First-principles data

Calculations on palladous chloride [P-3] with HSE06 hybrid DFT yield a calculated band gap of 1.83 eV.
Calculations on Li2SiN2 [P-3m1] with HSE06 hybrid DFT yield a calculated band gap of 4.25 eV.